DFT results

| Compound | Symmetry | Case | Method | Result |
|---|---|---|---|---|
| TaNb3Si3Ge | Pm | -1.2% uniaxial strain along [001] | r²SCAN | a 5.060 Å; b-axis lattice constant 3.405 Å; cell length c 7.551 Å; ρ_calc 7.869 g/cm3; mean NN distance 2.584 Å; smallest first-neighbour distance of tantalum 2.592 Å |
| Ge1 O8 Si1 Sn2 | Cmm2 | - | GGA-PBEsol | a 6.407 Å; b-axis lattice constant 6.422 Å; cell length c 6.027 Å; ρ_calc 6.241 g/cm3; mean NN distance 1.874 Å |